Simulation summary

When gaseous HBr (name: hydrogen bromide) is calculated with ωB97X-D3(BJ), the zero-point energy is 0.168 eV and the harmonic frequency is 2706 cm⁻¹. We ran ωB97X-D3(BJ) on gaseous GaClBr2 (name: dibromochlorogallium) and found that its zero-point energy is 0.088 eV. When gaseous MoH2Cl (name: chlorodihydridomolybdenum) is calculated with ωB97X-D3(BJ), the zero-point energy is 0.346 eV. We ran ωB97X-D3(BJ) on gaseous SiMe3(NHSiMe3)⁺ (doublet, cation of: hexamethyldisilazane (HMDS)) and found that its zero-point energy is 6.508 eV. We ran ωB97X-D3(BJ) on gaseous GaMe(NH2)2 (name: diamido(methyl)gallium) and found that its zero-point energy is 2.347 eV. When gaseous AlCl2(OiPr) (name: dichloro(isopropoxo)aluminium) is calculated with ωB97X-D3(BJ), the zero-point energy is 2.798 eV. When gaseous LuMe2⁻ (singlet, anion of: dimethyllutetium) is calculated with ωB97X-D3(BJ), the zero-point energy is 1.754 eV. We ran ωB97X-D3(BJ) on gaseous As(NH2)⁺ (doublet, cation of: amidoarsenic) and found that its zero-point energy is 0.689 eV. We ran ωB97X-D3(BJ) on gaseous Zn(CF3)⁺ (singlet, cation of: (trifluoromethyl)zinc) and found that its zero-point energy is 0.372 eV, its lowest harmonic vibrational wavenumber is 204 cm⁻¹ and its maximum harmonic wavenumber ν̃_max is 1278 cm⁻¹. We ran ωB97X-D3(BJ) on gaseous ZrCp2⁺ (doublet, cation of: bis(cyclopentadienyl)zirconium) and found that its zero-point energy is 4.630 eV. When gaseous c-Si6H12⁺ (doublet, cation of: cyclohexasilane) is calculated with ωB97X-D3(BJ), the zero-point energy is 2.828 eV. We ran ωB97X-D3(BJ) on gaseous Mo(NtBu)(NH2)2 (name: diamido(tert-butylimido)molybdenum) (remark: a ground state's spin is unsure) and found that its zero-point energy is 4.822 eV.